formula; case; theory; remark; change in the same atom's Ge 2p binding energy on introducing the defect [eV]
GeO2/Ge(001) stack; "Ge atom (bonded to 4 Ge at 2.43 to 2.48 Å; 3.3 Å from the defect's centre; 5.0 Å into the Ge from the interface) at interstitial H (charge +1; 7.3 Å into the Ge from the interface) in a stack"; HSE06 ΔSCF; "atoms' shifts narrowly missed their lab check; one small model of the interface"; 0.36